C [Fd-3m], monovacancy complexed with substitutional Sn, charge +1, spin 1/2, about C2h symmetry, nucleus: C with 4 C at 1.52 to 1.55 Å, 2.41 Å from the atom with the most spin, mean of 4 alike
functional: PBEsol on HSE06 geometries
remark: not a gapped ground state in this method
¹³C isotropic hyperfine parameter a_iso: 6.31 MHz
anisotropic ¹³C HFC A_aniso (A∥ = A_iso + 2A_aniso): 1.95 MHz
Voronoi atomic spin population ρ: 0.013 electrons